DFT results

formula, space group, system, method, remark, result
Ba2AuO2I(11-20) surface, R-3m, 8.7 Å thick layer, sX-LDA, -, ionization potential 4.97 eV
MgSc2Sn, P4/mmm, "neutral Mg-on-Sn antisite, 32-atom cell, from the pure elements", MACE-MPA-0 (machine-learned potential), -, formation energy 1.65 eV
ordered SrBa0.5Ca1.5NSb, Fmmm, -, r2SCAN, -, transverse speed of sound in a polycrystal 3.112 km/s; elastic Debye temperature 343.3 K
ordered CuIn0.5Al0.5S2(100) surface, I-42m, 13.5 Å thick layer, WC, -, ionization potential 4.64 eV
Sn3Se4(110) surface, C2/m, 3.8 Å thick layer, MS-B86bl, doubtful: it includes the strain energy of another functional's geometry, surface energy 0.23 J/m2
AgCu2Al, Pmmn, "(100) surface, 4.3 Å film", r²SCAN+rVV10, -, work function 4.54 eV
ordered Cd0.5Zn0.5Se0.5Te0.5, R3m, "P atom occupying a Se lattice site, with 25% phosphorus", revTPSS, -, calculated widest gap near the Fermi level 0.379 eV; calculated gap between filled and empty levels 0.000 eV
Cs2PdSb2(010) surface, Cmcm, 22.6 Å thick layer, HSE06, -, ionization potential 2.57 eV
Hf2MoPd(110) surface, Fm-3m, 6.9 Å thick layer, r2SCAN, -, surface energy 2.23 J/m2
Sn2HgBi2, P4/mbm, "(100) surface, 12.9 Å film", HSE06, -, density of states within about 0.2 eV of the Fermi level 0.281 states/eV per atom
Hf3Zr3PdSb2, P31m, "neutral antisite Pd on the Zr sublattice, periodic cell with 27 atoms", PBEsol, -, density of states within about 0.4 eV of the Fermi level 0.749 states/eV per atom
Ta4NbW(101) surface, P4/mmm, 9.3 Å thick layer, r²SCAN+SOC, -, density of states within about 0.2 eV of the Fermi level 1.100 states/eV per atom